First-principles data

amorphous SiO2 with 4.1 OH per nm², reaction [C2H3O2]* + Ru(acac)3 → acac* + [C2H3O2]Ru(acac)2 (Ru(acac)3 = tris(acetylacetonato)ruthenium) at a full inhibitor layer of acetic acid (bound by AcOH + OH* → C2H3O2* + H2O; 3.4 per nm²), 1.45 nm² cell, gas at 10 Pa | transition-state theory on rev-vdW-DF2//r2SCAN+rVV10 (remark: not checked against measurements; crowded by its periodic images; from a constrained structure, not a true saddle; one patch of a glass that a learned potential made; the slab has a lower form; with estimated vibrations) | log10(k/s⁻¹) from the adsorbed state at 250 °C -13.5